First-principles data

A Cl atom (in ClMoO; bonded to Mo) of reacted MoOCl4 (split into ClMoO (on Ru) and 3 × Cl (on Ru)) on bare Ru(0001) surface (at a coverage of 0.99/nm²) was studied in PBEsol ΔSCF on r2SCAN+rVV10 geometries (remark: not checked against measurements; other products may be lower), where its ΔBE(Cl 2p3/2) vs. Cl bonded to Mo in MoOCl₄(g) (adsorbate-free surface work function Φ added) equals -2.30 eV.
Within PBEsol ΔSCF on r2SCAN+rVV10 geometries, a Cl atom (in Cl2MoO; bonded to Mo; accepting an H bond from O; one of 2 alike) of the adsorbed product of the step O-H* + O-MoOCl3* → (O)2MoOCl2* + HCl (earlier: MoOCl4 binds at O-H and loses Cl as HCl) on amorphous SiO₂ with a surface OH density of 4.1 nm⁻² (at a coverage of 0.69/nm²) (remark: not checked against measurements; one small patch, and a learned potential made the glass; the surface is metastable, as it has a lower form; the product may have lower forms) is found to have a Cl 2p3/2 binding energy minus that of Cl bonded to Mo in gaseous MoOCl₄ of -0.83 eV.
Within HSE06 ΔSCF on r2SCAN+rVV10 geometries, a Cl atom (bonded to Ta; Cl-Ta 2.33 Å) of intact adsorbed TaCl5 on non-crystalline Al₂O₃ carrying 7.2 fluorine atoms per nm² of surface (at a coverage of 0.90/nm²) (remark: not checked against measurements; one small patch, and a learned potential made the glass; the surface is metastable, as it has a lower form; a bond of the surface opens) is found to have a Cl 2p3/2 CLS (ref. Cl bonded to Ta in TaCl₅ gas, heavy-neighbour distance 2.27 Å) of -1.48 eV.
A Cl atom (bonded to Ta) of intact adsorbed TaCl5 on bare Mo(110) surface (at a coverage of 0.89/nm²) was studied in RPBE ΔSCF on r2SCAN+rVV10 geometries (remark: not checked against measurements; at best metastable, as a reacted form is lower; a charge-transfer final state, so the main line may lie higher), where its chemical shift ΔE_b of the Cl 2p3/2 photoelectron line against TaCl₅ vapour (Cl on Ta, 2.27 Å from its non-hydrogen neighbour) once the substrate's work function before adsorption is added equals -4.14 eV.
A Cl atom (bonded to H, and to Ir of the surface; donating an H bond to O) of intact adsorbed HCl on Ir(111) with a quarter monolayer of O adsorbed at fcc hollows in a (2×2) pattern (at a coverage of 0.98/nm²) was studied in RPBE ΔSCF on r2SCAN+rVV10 geometries (remark: not checked against measurements; at best metastable, as a reacted form is lower), where its ΔBE(Cl 2p3/2) vs. Cl bonded to H in HCl(g) (adsorbate-free surface work function Φ added) equals -1.72 eV.
A Cl atom (bonded to Si, and to Ru of the surface; one of 2 alike) of intact adsorbed SiH2Cl2 on clean RuAl(110) (at a coverage of 1.00/nm²) was studied in r2SCAN ΔSCF on r2SCAN+rVV10 geometries (remark: not checked against measurements; at best metastable, as a reacted form is lower), where its ΔBE(Cl 2p3/2) vs. Cl bonded to Si in SiH₂Cl₂(g) (adsorbate-free surface work function Φ added) equals -1.08 eV, its Cl 2p3/2 initial-state shift vs. Si-bound Cl in SiH₂Cl₂(g), adsorbate-free surface work function added equals 1.51 eV and its final-state term of ΔBE(Cl 2p3/2) vs. Cl bonded to Si in gas-phase SiH₂Cl₂, after adding the work function Φ of the adsorbate-free surface equals -2.59 eV.
Within HSE06 ΔSCF on r2SCAN+rVV10 geometries, a Cl atom (bonded to Si; accepting an H bond from N) of intact adsorbed SiHCl3 on Si(100)-(2×1), with one NH2 and one H on each dimer, and every NH2 on the same side of the row (coverage 0.85 per nm²) (remark: not checked against measurements) is found to have a Cl 2p3/2 binding energy minus that of Cl bonded to Si in gaseous SiHCl₃ of -3.77 eV.
Within PBEsol ΔSCF on r2SCAN+rVV10 geometries, a Cl atom (in Cl2Si; bonded to Si; one of 2 alike) of reacted Si2Cl6 (split into 2 × Cl2Si (on Rh) and 2 × Cl (on Rh)) on bare Rh(111) surface (at a coverage of 1.01/nm²) (remark: not checked against measurements; other products may be lower) is found to have a ΔBE(Cl 2p3/2) vs. Cl bonded to Si in Si₂Cl₆(g) (adsorbate-free surface work function Φ added) of -2.22 eV.
A Cl atom (bonded to Si, and to Hf of the surface) of intact adsorbed SiMe3Cl on hydroxyl-covered monoclinic HfO₂(1̄11) with OH densities of 2.3 nm⁻² (terminal) and 2.3 nm⁻² (bridging) (at a coverage of 0.76/nm²) was studied in r2SCAN ΔSCF on r2SCAN+rVV10 geometries (remark: not checked against measurements; at best metastable, as a reacted form is lower), where its Cl 2p3/2 binding energy minus that of Cl bonded to Si in gaseous SiMe3Cl equals -0.05 eV, its initial-state part of the Cl 2p3/2 shift (relative to Cl bonded to Si in gaseous SiMe3Cl) equals 1.30 eV and its final-state (screening) part of the Cl 2p3/2 shift (relative to Cl bonded to Si in gaseous SiMe3Cl) equals -1.35 eV.
A Cl atom (bonded to Mo, and to Ti of the surface; one of 2 alike) of intact adsorbed MoO2Cl2 on TiSi₂(001) (Strukturbericht C54, clean surface) (at a coverage of 0.64/nm²) was studied in PBEsol ΔSCF on r2SCAN+rVV10 geometries (remark: not checked against measurements; the thin slab distorts; the surface is metastable, as it has a lower form; partly dissociated, with a bond stretched by over 18%; at best metastable, as a reacted form is lower), where its ΔBE(Cl 2p3/2) vs. Cl bonded to Mo in MoO₂Cl₂(g) (adsorbate-free surface work function Φ added) equals -4.04 eV.
Within RPBE ΔSCF on r2SCAN+rVV10 geometries, a Cl atom (bonded to 3 W of the surface) of reacted SiHCl3 (split into Cl2HSi (on W) and Cl (on W)) on bare W(110) surface (at a coverage of 0.88/nm²) (remark: not checked against measurements; other products may be lower) is found to have a ΔBE(Cl 2p3/2) vs. Cl bonded to Si in SiHCl₃(g) (adsorbate-free surface work function Φ added) of -2.17 eV.
A Cl atom (bonded to Si; one of 2 alike) of intact adsorbed Si2Cl6 on amorphous InGaZnO₄ with a surface OH density of 6.9 nm⁻² (at a coverage of 0.86/nm²) was studied in HSE06 ΔSCF on r2SCAN+rVV10 geometries (remark: not checked against measurements; one small patch, and a learned potential made the glass; the surface is metastable, as it has a lower form; at best metastable, as a reacted form is lower; a bond of the surface opens), where its Cl 2p3/2 binding energy minus that of Cl bonded to Si in gaseous Si₂Cl₆ equals -1.91 eV.
Within r2SCAN ΔSCF on r2SCAN+rVV10 geometries, a Cl atom (bonded to Si, and to Ni of the surface) of intact adsorbed Si2Cl6 on bare, unpassivated NiSi(010) (space group No. 62, Pnma setting, b shortest) (at a coverage of 0.89/nm²) (remark: not checked against measurements; the thin slab distorts; the surface is metastable, as it has a lower form; at best metastable, as a reacted form is lower) is found to have a ΔBE(Cl 2p3/2) vs. Cl bonded to Si in Si₂Cl₆(g) (adsorbate-free surface work function Φ added) of -1.26 eV, a Cl 2p3/2 initial-state shift vs. Si-bound Cl in Si₂Cl₆(g), adsorbate-free surface work function added of 0.92 eV and a final-state term of ΔBE(Cl 2p3/2) vs. Cl bonded to Si in gas-phase Si₂Cl₆, after adding the work function Φ of the adsorbate-free surface of -2.18 eV.
Within r2SCAN ΔSCF on r2SCAN+rVV10 geometries, a Cl atom (bonded to Al and 2 Ni of the surface) of reacted PCl3 (split into P (on Al and Ni) and 3 × Cl (on Al and Ni)) on clean NiAl(110) (at a coverage of 1.08/nm²) (remark: not checked against measurements; other products may be lower) is found to have a ΔBE(Cl 2p3/2) vs. Cl bonded to P in PCl₃(g) (adsorbate-free surface work function Φ added) of -2.63 eV, a Cl 2p3/2 initial-state shift vs. P-bound Cl in PCl₃(g), adsorbate-free surface work function added of 0.27 eV and a final-state term of ΔBE(Cl 2p3/2) vs. Cl bonded to P in gas-phase PCl₃, after adding the work function Φ of the adsorbate-free surface of -2.90 eV.
A Cl atom (in Cl4H5HfN3Ta; bonded to Ta; Cl-Ta 2.42 Å; one of 3 alike) of the adsorbed product of the step Hf-N-H* + TaCl5 → Hf-N-TaCl4* + HCl (earlier: HfCl4 binds at N-H and loses Cl as HCl, then NH3 replaces the grafted group's Cl with NH2, releasing HCl (three times)) on β-Si₃N₄ (0001) facet functionalized with NH₂ at 6.0/nm² and NH at 6.0/nm² (at a coverage of 0.67/nm²) was studied in PBEsol ΔSCF on r2SCAN+rVV10 geometries (remark: not checked against measurements; the product may have lower forms), where its Cl 2p3/2 core-level shift vs. the mean of the non-equivalent Ta-bonded Cl sites in gaseous TaCl₅ equals -3.96 eV.
A Cl atom (bonded to Si and Co of the surface) of reacted SiH2Cl2 (split into ClH2Si (on Co and Si) and Cl (on Co and Si)) on bare CoSi₂(111) slab whose topmost trilayer is Si–Co–Si (at a coverage of 0.91/nm²) was studied in r2SCAN ΔSCF on r2SCAN+rVV10 geometries (remark: not checked against measurements; other products may be lower), where its ΔBE(Cl 2p3/2) vs. Cl bonded to Si in SiH₂Cl₂(g) (adsorbate-free surface work function Φ added) equals -2.39 eV, its Cl 2p3/2 initial-state shift vs. Si-bound Cl in SiH₂Cl₂(g), adsorbate-free surface work function added equals 0.89 eV and its final-state term of ΔBE(Cl 2p3/2) vs. Cl bonded to Si in gas-phase SiH₂Cl₂, after adding the work function Φ of the adsorbate-free surface equals -3.28 eV.